compound, symmetry, system, method, remark, ionization energy [eV]
ZrTiO₄, No. 119, "(100)-oriented surface, 7.8 Å film", GGA-PBEsol, -, 6.82
monoclinic Ag₂CO₃, -, "(001)-oriented surface, 15.0 Å film", PW91, -, 6.14
Hf₂S₃Se, No. 8, "two-dimensional (2D) nanosheet, 3 layers", LDA, doubtful, 6.13
Na6PbO5, I4mm, "(100) surface, 11.7 Å film", HSE, -, 4.15